According to DFT-HSE06, a regular Si-Si bond near the interface of nitrided SiO2 on Si(001) (1.2 Å into the Si from interface 1, at a site bonded to 1 N + 3 Si, Fermi level at the VBM of Si) (remark: one site in one model; not checked against measurements) has a formation energy from the neutral site as built (charge 0) of 0.00 eV.